DFT results

1. methylated a-SiO2 slab modeling SiOCH, bearing 2.8 Si-CH3 groups and 1.4 OH groups per nm², reaction O-H* + Mn(EtCp)2 → O-Mn(EtCp)* + EtCpH (Mn(EtCp)2 = bis(ethylcyclopentadienyl)manganese), 1.45 nm² supercell: ωB97M-V//r2SCAN+rVV10 (remark: not checked against measurements; one patch of a glass that a learned potential made; the slab may have a lower form) desorption energy of the gaseous product 1.01 eV